Within PBEsol, As on Si's site next to a vacancy of Si in diamond cubic Si (Fd-3m) (in the lowest form on its migration path) (remark: the same calculation in r2SCAN missed its lab check) is found to have a lowest principal value of the defect elastic dipole, q = -1, Fermi energy at the valence-band maximum (expansion positive) of -14.4 eV, an intermediate principal value of the elastic dipole tensor (positive = expansive) for charge state -1, Fermi level at the VBM of -14.4 eV and a highest elastic dipole principal value for the defect with charge -1, Fermi level at the top of the valence band (expansion positive) of -4.8 eV. Within ωB97M-V/SMD//B3LYP-D4 with 12 explicit outer waters, [Ga(C7H6N2)(H2O)5]3+ (solvent: water) (octahedral, singlet, ligand bound by 1 ring N, protonated at ring N; ligand, in any protonation state: benzimidazole) is found to have a total outer-water charge (IAO) of 0.88 e. Within PBEsol, Al-site Ag (Ag_Al) in CuAl2 (I4/mcm, #140) (remark: not checked against measurements) is found to have a formation energy above that of the most favorable Ag site, at the Cu-rich extreme where the formation energy of a native defect falls to zero of 0.00 eV, a formation energy above that of the most favorable Ag site, at the Al-rich extreme where the formation energy of a native defect falls to zero of 0.60 eV and a defect formation energy relative to the lowest-energy Ag site, with chemical potentials halfway between their extremes of 0.00 eV. Within r2SCAN+rVV10, the band of the O-H stretch of OH bonded to Si (2 modes per cell) at the reacting site before the step O-H* + SiMe3Cl → O-SiMe3* + HCl on a-SiO2 terminated by OH at an areal density of 4.1 nm⁻² (simulation cell of 1.5 nm²) (remark: not checked against measurements; one small patch, and a learned potential made the glass) is found to have an IR band intensity per simulation cell (electric field along the surface normal) of 110 km/mol. The band of the symmetric C-H stretch of CH3 bonded to C (3 modes per cell) at the reacting site after the step O-H* + Hf(NEtMe)4 → O-Hf(NEtMe)3* + HNEtMe on Ge(100)-(2×1), with one OH and one H on each dimer, and every OH on the same side of the row (1.3 nm² cell) was studied in rev-vdW-DF2 (remark: not checked against measurements; the product may have lower forms), where its IR band intensity per simulation cell (electric field along the surface normal) equals 8.8 km/mol. Within r2SCAN+rVV10, one Ir atom on free-standing graphene with a six-atom hole (one ring) whose 6 rim atoms each carry one F (at the transition state for passing through) (remark: the highest hop lies on one face, not in the crossing) is found to have an E_def of the sheet of 2.69 eV. Within DD-PBE0, interstitial O in amorphous InGaZnO4 of low density (4.75 g/cm³) (at a site where it rests at charge 0 as a peroxide ion, with O bonded to Zn at 2.01 Å, In at 2.25 Å, and O bonded to Ga at 1.90 Å, In at 2.27 Å, Fermi level at the conduction band minimum, against ½O2) (remark: a learned potential made the glass; not checked against measurements, and a related check on crystals missed; one site in one model) is found to have an energy required to form the defect in charge state 0 of 0.67 eV and an energy required to form the defect in charge state -2 of -2.50 eV. Within r2SCAN+rVV10//rev-vdW-DF2, MoO(NH3)Cl2* dissociation to MoO(NH2)Cl2* and H* on the Mo/N termination of β-Mo2N(001) (remark: the same calculation in rev-vdW-DF2 missed its lab check) is found to have an E_a from the adsorbed reactant of 0.80 eV. Within r2SCAN+rVV10//rev-vdW-DF2, Al(CH3)3 adsorbed on Al-terminated RuAl(100) precovered with 2.5 acac per nm² (1.61 nm² cell, acac: acetylacetonate) (remark: the same calculation in rev-vdW-DF2 missed its lab check on clean surfaces; the clean surface's cell may differ in width; it binds differently on the clean surface) is found to have a ΔE_ads relative to the clean surface (positive = weaker adsorption) of -0.01 eV. The reaction O-H* + AlMe2(OiPr) → O-AlMe(OiPr)* + CH4 (AlMe2(OiPr) = isopropoxodimethylaluminium) at a full inhibitor layer of (dimethylamino)trimethylsilane (bound by SiMe3(NMe2) + H* → SiC3H9* + C2H7N; 2.7 per nm²), less one molecule per cell, on amorphous Al2O3 with 7.2 OH per nm² (1.11 nm² cell, gas at 10 Pa) was studied in transition-state theory on optB88-vdW//r2SCAN+rVV10 (remark: not checked against measurements; one patch of a glass that a learned potential made; the slab has a lower form; with estimated vibrations), where its log10 of the net turnover frequency in s⁻¹ at 150 °C, neglecting competing reactions equals 4.4, its log10 of the net turnover frequency in s⁻¹ at 250 °C, neglecting competing reactions equals 4.3 and its log10 of the net turnover frequency in s⁻¹ at 350 °C, neglecting competing reactions equals 4.3. An O atom (neighbours In at 2.09 Å (which has 6 O), In at 2.14 Å (6 O), In at 2.18 Å (6 O), In at 2.48 Å (5 O)) in amorphous indium gallium zinc oxide with an atomic ratio of In:Ga:Zn = 3:1:1 (undefected host, quenched structure no. 4, broadening width 1 eV, energies corrected to reproduce the experimental peak in ZnO) was studied in LAK with a full core hole on r2SCAN geometries (remark: not checked against measurements; a learned potential made the glass), where its σ_peak (O K-edge absorption, 1st of 2 peaks) equals 0.81 Mb and its O K-edge XAS intensity at the top of peak 2 of 2 (as a cross section) equals 0.83 Mb. Within scalar-relativistic r2SCAN, an isolated pair of neutral Sc and Au atoms (lowest electronic state found, spin-unrestricted) is found to have a 2M_S at R = 2.2 Å of 2. the breaking in water of the silicon–oxygen bond of SiF3-OSi(OH)3, a cluster mimicking SiO2, by NH2OH binding through its own oxygen (associative attack at 1 molar etchant, with 3 more water molecules included explicitly) was studied in PBE0-D3(BJ)/SMD//B3LYP-D4 (remark: this method missed its lab check; the change with temperature is unreliable; a lower path may exist), where its decadic logarithm of the Eyring–Polanyi rate per bond in s⁻¹ at 80 °C with etchant at 1 mol dm⁻³ equals 5.6. the surface reaction CH3OH* + O* ⟶ CH3O* + OH* on the Ru(10-15) slab was studied in r2SCAN+rVV10//rev-vdW-DF2 (remark: the same calculation in rev-vdW-DF2 missed its lab check; the barrier may be too low, as DFT didn't follow the whole path), where its energy barrier measured from the isolated adsorbed reactants equals 0.48 eV. Within r2SCAN + Landauer transport, the D022 Al3Nb(112) / 7.3 F atoms per nm² / D022 Al3Nb(112) junction (stacking from bottom to top, close-packed rows parallel, leads aligned) (remark: this method missed its lab check on sharp joins of pure metals; an idealized interface; sensitive to the cell, as the crystal has few channels; a lower structure may exist) is found to have an ASR (area-specific resistance) of 14.3 fΩ m², a 1 − T̄ (T̄ = mean electron transmission probability) of 58.9 % and a Landauer conductance per unit cross-sectional area of 0.04127 ×10¹⁵ S/m². Within LC-ωPBE-D3(BJ)/SMD//B3LYP-D4, the splitting of the silicon–hydrogen bond of Si(GeH3)2(SiH3)–H (a cluster mimicking SiGe) by solvent water (+3 explicit H2O, pure H2O, associative) (remark: this method missed its lab check) is found to have a Δ‡G at 25 °C (greatest increase from the reactants or any preceding local minimum) of 143.8 kJ mol⁻¹ and a common logarithm of the transition-state theory (TST) rate per bond per second in pure water at 25 °C of -12.4. Within r2SCAN, an O atom (neighbours Ga at 1.85 Å (which has 4 O), Ga at 1.88 Å (4 O), In at 2.12 Å (5 O); 2.57 Å from the defect) at an O vacancy (charge 0; the missing O was bonded to 1 In, 1 Ga and 1 Zn; nearest metals Zn at 1.5 Å, Ga at 1.6 Å, In at 2.5 Å, Ga at 3.1 Å and Ga at 3.1 Å) in amorphous indium gallium zinc oxide with an atomic ratio of In:Ga:Zn = 1:3:2 (remark: such values missed their lab check; a learned potential made the glass) is found to have a C_Q (e²qQ/h) of ¹⁷O of 5.67 MHz and an EFG asymmetry parameter η of 0.57. A surface O atom (bonded to Ir, and to W of the adsorbate; 0.8 Å above the adsorbate-free surface's top heavy atom) beside intact adsorbed WF6 on Ir(111), with a quarter layer of O in fcc hollows (2×2) (coverage 0.98 per nm²) was studied in r2SCAN on r2SCAN+rVV10 geometries (remark: partly dissociated, with a bond stretched by over 18%; a bond of the surface opens), where its net Bader charge of the oxygen atom in the ground state equals -0.93 e and its final-state partial charge on O from Bader analysis, including the charge of the core hole equals -0.63 e. A free-standing 0.73 nm thick (100) film of RuSi (Pm-3m) (5 atomic layers, both faces Si-terminated, 300 K, current along [011]) was studied in RPBE on rescaled r2SCAN geometries (remark: not checked against measurements), where its G_ball/W equals 7.83 G₀/nm, its Sharvin conductance per unit cross section G_Sh/A equals 0.823 ×10¹⁵ S/m², its ballistic G/A as a fraction of the bulk value equals 1.87, its fraction of bulk conductivity at the same constant scattering time equals 0.835 and its relative contribution of the majority spin channel to the total ballistic conductance equals 45 %. Within RPBE-D3//r2SCAN+rVV10, CF3COOH adsorbed on an amorphous Si3N4 surface carrying 4.3 NH2 and 4.3 NH groups per nm² (coverage 0.86 per nm², reacted: split into C2O2F3 (on Si) and H (on N), 1 O-H bond opened) (remark: not checked against measurements; one small patch, and a learned potential made the glass; the surface is metastable, as it has a lower form; other products may be lower) is found to have an energy change on reactive adsorption of the gas-phase molecule (negative if exothermic) of -2.41 eV. Within rev-vdW-DF2, the reaction CpH* → (Cp)* + H* on Si-terminated PtSi(011) (axes b < a < c) (remark: this method missed its lab check; a much lower path may exist) is found to have an E_a from the adsorbed reactant of 1.45 eV and a transition-state energy relative to the gas-phase reactant of -0.73 eV. missing O atom near the interface of amorphous Al2O3 with amorphous InGaZn4O7 (1.4 Å into the amorphous InGaZn4O7 from interface 2, total charge 0, reaction: the O vacancy + H2 → 2 H on its cations) was studied in r2SCAN+rVV10 + transition-state theory with a kT/h prefactor (remark: one path at one site in one model; the reactants have a lower arrangement; not checked against measurements), where its log10(k_f/s⁻¹) with zero-point energy correction at 125 °C equals 7.2 and its log10(k_f/s⁻¹) with zero-point energy correction at 400 °C equals 9.7. H interstitial in amorphous In-Ga-Zn-O (In:Ga:Zn = 2:1:2) was studied in HISS (remark: a learned potential made the glass; not checked against measurements; leaves out levels buried in the valence band; some of its traps are shallow in r2SCAN, and may ionise in a larger cell), where its standard deviation over sites of the filled Kohn-Sham defect level (charge -1, as a hydroxyl beside two trapped electrons) equals 0.53 eV. Within rev-vdW-DF2, the reaction Ta(N(CH3)2)(NH3)* → Ta(HN(CH3)2)(NH2)* on N-terminated ε-TaN(10-11) (remark: this method puts whole depositions too far uphill) is found to have an energy change of the surface reaction, each species adsorbed on its own of -0.23 eV.